DFT results

Q: What does DFT (PBEsol) give for cubic perovskite cesium germanium triiodide?
A: The E_form is -1.03 eV atom⁻¹.

Task: estimate the DFT (PBEsol) result for ZrW3N4 [C2/m].
Answer: E_form -0.49 eV atom⁻¹

Q: What does rev-vdW-DF2 give for CdSnO2 [P4mm]?
A: The E_form is -1.12 eV atom⁻¹.

Q: What does r2SCAN meta-GGA give for Sn4ZnS5 [I4/mmm]?
A: The E_form is -0.46 eV atom⁻¹.

Q: What does DFT-LDA give for PbGe [R-3m] (remark: doubtful: it includes the strain energy of another functional's geometry)?
A: The E_form is 0.20 eV atom⁻¹.

Task: estimate the PBE+U result for Cs2TlVF6 [R-3m].
Answer: E_form -2.97 eV atom⁻¹

Task: estimate the PET-OMat-S (machine-learned potential) result for SiTeBr2 [C2/m] (remark: doubtful: it includes the strain energy of another functional's geometry).
Answer: E_form -0.12 eV atom⁻¹

Task: estimate the DFT (PBEsol) result for CGeSi14 [P-42m].
Answer: E_form 0.08 eV atom⁻¹

Q: What does PET-OMAD-S (machine-learned potential) give for CuSn4As3 [P-6m2]?
A: The E_form is 0.14 eV atom⁻¹.

Task: estimate the DFT (PBE) result for HgSbSe2 [R-3m].
Answer: E_form -0.14 eV atom⁻¹

Q: What does PET-OMat-S (machine-learned potential) give for KFeS2 [C2/c]?
A: The E_form is -0.78 eV atom⁻¹.

Q: What does PBE+U give for MgMnAlO4 [Imma]?
A: The E_form is -2.84 eV atom⁻¹.